Q: What does r²SCAN give for the a-HfO₂/largely disordered CrZr interface, with 4.5 O/nm² at the interface (remark: a learned potential made the glass)?
A: The vacuum work function of the electrode cleaved from the insulator is 3.661 eV.

Q: What does r²SCAN give for the a-ZrO₂/Mo₃Nb interface (remark: a learned potential made the glass)?
A: The vacuum work function of the electrode cleaved from the insulator is 3.985 eV and the ideal work of separation with unrelaxed surfaces is 3.031 J/m².

Task: estimate the r²SCAN result for the a-Al₂O₃/crystalline Cu₃Mo interface, with 2 O/nm² at the interface (remark: a learned potential made the glass).
Answer: vacuum work function of the electrode cleaved from the insulator 5.178 eV and ideal work of separation with unrelaxed surfaces 2.002 J/m²

Task: estimate the r²SCAN result for crystalline CuNi on amorphous ZrO2 (remark: a learned potential made the glass).
Answer: vacuum work function of the electrode cleaved from the insulator 5.027 eV and ideal work of separation with unrelaxed surfaces 1.266 J/m²

Q: What does r²SCAN give for the a-Al₂O₃/Tl₃Ni interface (remark: a learned potential made the glass)?
A: The vacuum work function of the electrode cleaved from the insulator is 3.462 eV and the ideal work of separation with unrelaxed surfaces is 0.355 J/m².

Task: estimate the r²SCAN result for crystalline AlRe on amorphous Al2O3 (remark: a learned potential made the glass).
Answer: vacuum work function of the electrode cleaved from the insulator 4.478 eV and ideal work of separation with unrelaxed surfaces 2.021 J/m²

Q: What does r²SCAN give for the a-ZrO₂/largely disordered TlV interface, with 7 O/nm² at the interface (remark: a learned potential made the glass)?
A: The vacuum work function of the electrode cleaved from the insulator is 4.485 eV.

Q: What does r²SCAN give for the a-HfO₂/crystalline TiWN₂ interface, with 2 O/nm² at the interface (remark: a learned potential made the glass)?
A: The vacuum work function of the electrode cleaved from the insulator is 4.749 eV and the ideal work of separation with unrelaxed surfaces is 3.787 J/m².